compound  symmetry  case  functional  result
Sb2Te3  -  2D sheet, -0.5% biaxial strain in its plane  PBE+D3(BJ)  theoretical smallest direct gap 0.987 eV
AlGaSb2  R3m  +1% biaxial strain in the (0001) plane  HSE06@PBE  theoretical smallest direct gap 0.630 eV
Li2NbO6Ta  R3  -  vdW-DF  hole mass (harmonic mean over directions) 2.071 m_e
GeSi11  Cm  +2.4% biaxial strain in the (001) plane  optB88-vdW  hole mass (harmonic mean over directions) 0.195 m_e